First-principles data

[r2SCAN+rVV10] PtNa2I6 (R-3, #148): nearest-neighbour Pt–I distance = 2.70 Å, nearest-neighbour Na–I distance = 3.16 Å